Calculated properties

PdRuSi4 in R-3m, neutral ruthenium monovacancy (VRu), 24-atom supercell, referenced to the pure elements; PBE (remark: doubtful: it includes the strain energy of another functional's geometry); formation energy E_f: 1.4 eV
InLuO3(0001) in R-3, thickness t = 9.8 Å; r2SCAN; surface energy σ: 1.8 J m-2